Computed values

- rhombohedral Ni2Al4Se (space group R-3m, no. 166): r2SCAN atomic volume 17 Å³ per atom
- rhombohedral GaAlTe2 (space group R3m, no. 160): r2SCAN calculated density 4.53 g cm⁻³, energy relative to the most stable decomposition products 6 meV per atom, cohesive energy Ec 3.21 eV per atom
- tetragonal Mg4Pd7Bi (space group P4/nmm, no. 129), (001) slab: PBEsol γ_surf 0.2 J/m^2
- Sr3Ru3O13 (space group P-1): r2SCAN (remark: the magnetic order is undecided) largest site-resolved magnetic moment 0.72 μB, magnetic polarization J 0.00 T, absolute DOS spin polarization at EF 0.00 %, magnetic energy difference ΔE = E_other − EFM (lowest-energy other order) -4 meV per magnetic atom
- Ruddlesden–Popper Ba3Sn2O7, (001) slab: the study of adsorption in HSE06+D4 (starting from r2SCAN+rVV10's structures) HSE06-D4 adsorption energy of CO -0.26 eV
- Cu3Ta7O19 (space group P63/m): r2SCAN+U calculated density 8.60 g cm⁻³, energy relative to the most stable decomposition products 9 meV per atom
- monoclinic Cu16Cd7PdSi8Te8S24 (space group Cm, no. 8), (001) slab: r2SCAN (remark: may be polar) γ_surf 0.4 J/m^2
- cubic LaFe4Au3O12 (space group Im-3, no. 204): r2SCAN+U formation enthalpy -1.5 eV per atom